- BaLaMgTaO6 [F-43m], holes: r2SCAN+SOC thermoelectric power at 300 K and a carrier density of 1e+18 cm⁻³ 760 μV/K, thermoelectric power at 300 K and a carrier density of 1e+19 cm⁻³ 562 μV/K, thermoelectric power at 300 K and a carrier density of 1e+20 cm⁻³ 365 μV/K, thermoelectric power at 300 K and a carrier density of 1e+21 cm⁻³ 176 μV/K
- CdTe [P6422], holes: r2SCAN+SOC (remark: The undoped crystal's own electrons and holes change the coefficient by 10 μV/K or more up to 10¹⁹ per cm³ at 900 K, and the second set's often at heavier doping and lower temperature too. Those values hang on the gap, and on giving electrons and holes the same relaxation time. r2SCAN usually makes a gap too narrow. HSE06 gives these bands a gap of 0.81 eV) thermoelectric power at 300 K and a carrier density of 1e+18 cm⁻³ 478 μV/K, thermoelectric power at 300 K and a carrier density of 1e+19 cm⁻³ 286 μV/K, thermoelectric power at 300 K and a carrier density of 1e+20 cm⁻³ 108 μV/K, thermoelectric power at 300 K and a carrier density of 1e+21 cm⁻³ 19 μV/K
- Ho2O2(CN2) [P-3m1], n-type carriers: r2SCAN+SOC thermoelectric power at 300 K and a carrier density of 1e+18 cm⁻³ -455 μV/K, thermoelectric power at 300 K and a carrier density of 1e+19 cm⁻³ -261 μV/K, thermoelectric power at 300 K and a carrier density of 1e+20 cm⁻³ -100 μV/K, thermoelectric power at 300 K and a carrier density of 1e+21 cm⁻³ -45 μV/K
- SrBiCuOSe2 [P21/m], free holes: r2SCAN+SOC (remark: The undoped crystal's own electrons and holes change the coefficient by 10 μV/K or more up to 10¹⁸ per cm³ at 600 K and up to 10¹⁹ at 900 K, and the second set's often at heavier doping and lower temperature too. Those values, of which some even have their sign reversed, hang on the gap, and on giving electrons and holes the same relaxation time. r2SCAN usually makes a gap too narrow. HSE06 gives these bands a gap of 1.40 eV) thermoelectric power at 300 K and a carrier density of 1e+18 cm⁻³ 635 μV/K, thermoelectric power at 300 K and a carrier density of 1e+19 cm⁻³ 437 μV/K, thermoelectric power at 300 K and a carrier density of 1e+20 cm⁻³ 244 μV/K, thermoelectric power at 300 K and a carrier density of 1e+21 cm⁻³ 88 μV/K
- NaTmS2 [R-3m], free holes: hybrid DFT (HSE06) thermoelectric power at 300 K and a carrier density of 1e+18 cm⁻³ 568 μV/K, thermoelectric power at 300 K and a carrier density of 1e+19 cm⁻³ 371 μV/K, thermoelectric power at 300 K and a carrier density of 1e+20 cm⁻³ 188 μV/K, thermoelectric power at 300 K and a carrier density of 1e+21 cm⁻³ 78 μV/K
- Li3As (lithium arsenide) [P63/mmc], n-type carriers: HSE06+SOC thermoelectric power at 300 K and a carrier density of 1e+18 cm⁻³ -394 μV/K, thermoelectric power at 300 K and a carrier density of 1e+19 cm⁻³ -204 μV/K, thermoelectric power at 300 K and a carrier density of 1e+20 cm⁻³ -64 μV/K
- SrSe2O5 (strontium diselenite) [P-1], n-type carriers: HSE06+SOC thermoelectric power at 300 K and a carrier density of 1e+18 cm⁻³ -632 μV/K, thermoelectric power at 300 K and a carrier density of 1e+19 cm⁻³ -434 μV/K, thermoelectric power at 300 K and a carrier density of 1e+20 cm⁻³ -238 μV/K, thermoelectric power at 300 K and a carrier density of 1e+21 cm⁻³ -61 μV/K
- CrGa4 [Im-3m], n-type carriers: HSE06+SOC thermoelectric power at 300 K and a carrier density of 1e+18 cm⁻³ 22 μV/K, thermoelectric power at 300 K and a carrier density of 1e+19 cm⁻³ 21 μV/K, thermoelectric power at 300 K and a carrier density of 1e+20 cm⁻³ 13 μV/K, thermoelectric power at 300 K and a carrier density of 1e+21 cm⁻³ -17 μV/K
- cinnabar (mercury sulfide), n-type carriers: r2SCAN+SOC thermoelectric power at 300 K and a carrier density of 1e+18 cm⁻³ -429 μV/K, thermoelectric power at 300 K and a carrier density of 1e+19 cm⁻³ -234 μV/K, thermoelectric power at 300 K and a carrier density of 1e+20 cm⁻³ -74 μV/K, thermoelectric power at 300 K and a carrier density of 1e+21 cm⁻³ -32 μV/K
- Sr3Sc4O9 [R3], free holes: r2SCAN+SOC (remark: The holes are so heavy that they may hop rather than move in bands, which the calculation assumes) thermoelectric power at 300 K and a carrier density of 1e+18 cm⁻³ 762 μV/K, thermoelectric power at 300 K and a carrier density of 1e+19 cm⁻³ 564 μV/K, thermoelectric power at 300 K and a carrier density of 1e+20 cm⁻³ 370 μV/K, thermoelectric power at 300 K and a carrier density of 1e+21 cm⁻³ 191 μV/K
- WMo2Te2Se4 [P3m1], n-type carriers: HSE06+SOC thermoelectric power at 300 K and a carrier density of 1e+18 cm⁻³ -292 μV/K, thermoelectric power at 300 K and a carrier density of 1e+19 cm⁻³ -113 μV/K, thermoelectric power at 300 K and a carrier density of 1e+20 cm⁻³ -44 μV/K, thermoelectric power at 300 K and a carrier density of 1e+21 cm⁻³ -52 μV/K
- Cu2ZrSe3 [C2/m], electrons: r2SCAN+SOC (remark: The undoped crystal's own electrons and holes change the coefficient by 10 μV/K or more up to 10¹⁸ per cm³ at 600 K and up to 10¹⁹ at 900 K, and the second set's often at heavier doping and lower temperature too. Those values hang on the gap, and on giving electrons and holes the same relaxation time. r2SCAN usually makes a gap too narrow. HSE06 gives these bands a gap of 1.01 eV) thermoelectric power at 300 K and a carrier density of 1e+18 cm⁻³ -510 μV/K, thermoelectric power at 300 K and a carrier density of 1e+19 cm⁻³ -314 μV/K, thermoelectric power at 300 K and a carrier density of 1e+20 cm⁻³ -140 μV/K, thermoelectric power at 300 K and a carrier density of 1e+21 cm⁻³ -17 μV/K
- C4H14CdCl4N2 [P21/c], free holes: r2SCAN+SOC thermoelectric power at 300 K and a carrier density of 1e+18 cm⁻³ 716 μV/K, thermoelectric power at 300 K and a carrier density of 1e+19 cm⁻³ 518 μV/K, thermoelectric power at 300 K and a carrier density of 1e+20 cm⁻³ 321 μV/K, thermoelectric power at 300 K and a carrier density of 1e+21 cm⁻³ 129 μV/K
- Y4Te3Se2S2 [C2/m], free holes: r2SCAN+SOC thermoelectric power at 300 K and a carrier density of 1e+18 cm⁻³ 666 μV/K, thermoelectric power at 300 K and a carrier density of 1e+19 cm⁻³ 468 μV/K, thermoelectric power at 300 K and a carrier density of 1e+20 cm⁻³ 274 μV/K, thermoelectric power at 300 K and a carrier density of 1e+21 cm⁻³ 97 μV/K
- rhombohedral Ba2BiTaO6, n-type carriers: HSE06+SOC thermoelectric power at 300 K and a carrier density of 1e+18 cm⁻³ -512 μV/K, thermoelectric power at 300 K and a carrier density of 1e+19 cm⁻³ -317 μV/K, thermoelectric power at 300 K and a carrier density of 1e+20 cm⁻³ -144 μV/K, thermoelectric power at 300 K and a carrier density of 1e+21 cm⁻³ -50 μV/K
- CaZnGe [P63/mmc], holes: HSE06+SOC thermoelectric power at 300 K and a carrier density of 1e+18 cm⁻³ -32 μV/K, thermoelectric power at 300 K and a carrier density of 1e+19 cm⁻³ -26 μV/K, thermoelectric power at 300 K and a carrier density of 1e+20 cm⁻³ 34 μV/K
- K3ErV2O8 [P-3m1], n-type carriers: r2SCAN+SOC thermoelectric power at 300 K and a carrier density of 1e+18 cm⁻³ -605 μV/K, thermoelectric power at 300 K and a carrier density of 1e+19 cm⁻³ -408 μV/K, thermoelectric power at 300 K and a carrier density of 1e+20 cm⁻³ -225 μV/K, thermoelectric power at 300 K and a carrier density of 1e+21 cm⁻³ -85 μV/K
- Bi2Si2O7 [C2/m], n-type carriers: HSE06+SOC thermoelectric power at 300 K and a carrier density of 1e+18 cm⁻³ -468 μV/K, thermoelectric power at 300 K and a carrier density of 1e+19 cm⁻³ -273 μV/K, thermoelectric power at 300 K and a carrier density of 1e+20 cm⁻³ -106 μV/K, thermoelectric power at 300 K and a carrier density of 1e+21 cm⁻³ -27 μV/K
- CaB4O6F2 [P-1], free holes: HSE06+SOC (remark: The holes are so heavy that they may hop rather than move in bands, which the calculation assumes) thermoelectric power at 300 K and a carrier density of 1e+18 cm⁻³ 806 μV/K, thermoelectric power at 300 K and a carrier density of 1e+19 cm⁻³ 607 μV/K, thermoelectric power at 300 K and a carrier density of 1e+20 cm⁻³ 408 μV/K, thermoelectric power at 300 K and a carrier density of 1e+21 cm⁻³ 207 μV/K
- BaGeB2S6 [P1], free holes: r2SCAN+SOC thermoelectric power at 300 K and a carrier density of 1e+18 cm⁻³ 720 μV/K, thermoelectric power at 300 K and a carrier density of 1e+19 cm⁻³ 522 μV/K, thermoelectric power at 300 K and a carrier density of 1e+20 cm⁻³ 325 μV/K, thermoelectric power at 300 K and a carrier density of 1e+21 cm⁻³ 134 μV/K
- CaGaTaO5 [C2/c], free holes: HSE06+SOC thermoelectric power at 300 K and a carrier density of 1e+18 cm⁻³ 695 μV/K, thermoelectric power at 300 K and a carrier density of 1e+19 cm⁻³ 497 μV/K, thermoelectric power at 300 K and a carrier density of 1e+20 cm⁻³ 301 μV/K, thermoelectric power at 300 K and a carrier density of 1e+21 cm⁻³ 124 μV/K
- Ba6ZrS8 [Fm-3m], n-type carriers: r2SCAN+SOC thermoelectric power at 300 K and a carrier density of 1e+18 cm⁻³ -550 μV/K, thermoelectric power at 300 K and a carrier density of 1e+19 cm⁻³ -354 μV/K, thermoelectric power at 300 K and a carrier density of 1e+20 cm⁻³ -170 μV/K, thermoelectric power at 300 K and a carrier density of 1e+21 cm⁻³ -47 μV/K
- RbAlSiO4 [Pna21], free holes: r2SCAN+SOC thermoelectric power at 300 K and a carrier density of 1e+18 cm⁻³ 698 μV/K, thermoelectric power at 300 K and a carrier density of 1e+19 cm⁻³ 500 μV/K, thermoelectric power at 300 K and a carrier density of 1e+20 cm⁻³ 304 μV/K, thermoelectric power at 300 K and a carrier density of 1e+21 cm⁻³ 130 μV/K
- PdSi3P2 [P1], free holes: HSE06+SOC thermoelectric power at 300 K and a carrier density of 1e+18 cm⁻³ 469 μV/K, thermoelectric power at 300 K and a carrier density of 1e+19 cm⁻³ 280 μV/K, thermoelectric power at 300 K and a carrier density of 1e+20 cm⁻³ 124 μV/K, thermoelectric power at 300 K and a carrier density of 1e+21 cm⁻³ 37 μV/K